Na3SbTe3 [P213] was studied in r2SCAN+rVV10, where its E_f equals -0.77 eV atom⁻¹. Na₂SbBr₅ [P-1, triclinic] was studied in r2SCAN+rVV10, where its E_f equals -1.21 eV atom⁻¹. CaBeGe [P-6m2, hexagonal] was studied in r2SCAN, where its E_f equals -0.48 eV atom⁻¹. MgCd₅As₄ [Ibca, orthorhombic] was studied in r2SCAN+rVV10, where its E_f equals -0.26 eV atom⁻¹.